Simulation summary

Task: estimate the r2SCAN+U result for LaFe3O6 (C2/m).
Answer: net spin moment 0.00 μB/atom

Q: What does DFT-PBEsol give for tetragonal BiAlO3 (P4mm, #99)?
A: The net spin moment is 0.00 μB/atom.

Task: estimate the DFT-r2SCAN result for tetragonal W2ReSi2 (I4/mmm, #139).
Answer: net spin moment 0.00 μB/atom

Task: estimate the DFT-r2SCAN result for Zr2TiTaP2 (P-4m2).
Answer: net spin moment 0.00 μB/atom

Task: estimate the r2SCAN+rVV10 result for monoclinic SnSeS (P2_1/m, #11).
Answer: net spin moment 0.00 μB/atom

Q: What does DFT-r2SCAN give for trigonal LiCdScF6 (P-31c, #163)?
A: The net spin moment is 0.00 μB/atom.

Task: estimate the optB86b-vdW result for tetragonal SrSnP (P4/nmm, #129).
Answer: net spin moment 0.00 μB/atom

Q: What does DFT-r2SCAN give for TaHS (P-3m1)?
A: The net spin moment is 0.00 μB/atom.

Q: What does DFT-r2SCAN give for cubic LuAu2Al (Fm-3m, #225)?
A: The net spin moment is 0.00 μB/atom.

Q: What does DFT-HSE06 give for rhombohedral Tl2Ca2O3 (R-3m, #166)?
A: The net spin moment is 0.00 μB/atom.

Q: What does DFT-PBE give for monoclinic Y5Ru2 (C2/c, #15)?
A: The net spin moment is 0.00 μB/atom.

Q: What does DFT-r2SCAN give for cubic AgO (Pm-3n, #223)?
A: The net spin moment is 0.00 μB/atom.

Task: estimate the DFT-r2SCAN result for monoclinic PbBrCl (P2_1/m, #11).
Answer: net spin moment 0.00 μB/atom

Q: What does DFT-r2SCAN give for Au4Hg2Pb (R-3m)?
A: The net spin moment is 0.00 μB/atom.

Task: estimate the DFT-r2SCAN result for CaLaO(BO3) (Pmm2).
Answer: net spin moment 0.00 μB/atom

Task: estimate the DFT-r2SCAN result for trigonal RbLiSiF6 (P3m1, #156).
Answer: net spin moment 0.00 μB/atom